Simulation summary

At the vdW-DF-cx level, TaTiC in Pmmn (on the lattice of ZrTiC) shows a calculated band gap of 0.00 eV.
According to PBEsol, HgPt3Al8 in Pm-3m has a calculated band gap of 0.00 eV.
According to HSE06, MgZn2SeTe2 in P3m1 has a calculated band gap of 1.70 eV.
At the DD-RSH-CAM level, KAuICl in R3m shows a calculated band gap of 6.22 eV.
According to TM, Hf3Rh6Zn2Ga in Immm (pressure: 15 GPa) has a calculated band gap of 0.00 eV.
At the PBEsol level, LiNbPtZn in F-43m shows a calculated band gap of 0.38 eV.
At the mTASK level, BN in F-43m (-1% biaxial strain in the (111) plane) shows a calculated band gap of 5.57 eV. In the lab, unstrained BN (zincblende, F-43m) shows a band gap of 6.2 eV (298 K).
According to HSE06, Ca2Ru2GaSi in P4mm has a calculated band gap of 0.00 eV.